r2SCAN meta-GGA gives LaFe₂Ga₂C (P4/mmm) a ħω_p (intraband, unscreened) of 2.58 eV, a lowest bare plasma energy over all polarisations of 1.93 eV, a lowest bulk plasmon energy of 14.60 eV, a fraction of incident sunlight absorbed by an opaque specimen of 46 %, a luminous transmittance T_lum for a 10 nm thin film of 25 % and a hyperbolic window width of 0.00 eV.

r2SCAN meta-GGA predicts that VZn₂In (P4/mmm) has a ħω_p (intraband, unscreened) of 3.09 eV, a lowest bare plasma energy over all polarisations of 2.84 eV, a lowest bulk plasmon energy of 13.48 eV, a fraction of incident sunlight absorbed by an opaque specimen of 47 %, a luminous transmittance T_lum for a 10 nm thin film of 20 % and a hyperbolic window width of 0.00 eV.

r2SCAN meta-GGA predicts that SrPt₂GaSi (P4/nmm) has a ħω_p (intraband, unscreened) of 4.79 eV, a lowest bare plasma energy over all polarisations of 3.65 eV, a lowest bulk plasmon energy of 14.41 eV, a −ε′/ε″ (633 nm) of 0.81, a fraction of incident sunlight absorbed by an opaque specimen of 33 % and a luminous transmittance T_lum for a 10 nm thin film of 38 %.

r2SCAN meta-GGA predicts that Sc₂CoInC (P4/mmm) has a ħω_p (intraband, unscreened) of 2.91 eV, a lowest bulk plasmon energy of 14.39 eV, a fraction of incident sunlight absorbed by an opaque specimen of 48 %, a luminous transmittance T_lum for a 10 nm thin film of 26 % and a mean interband ε″ (800–2500 nm) of 25.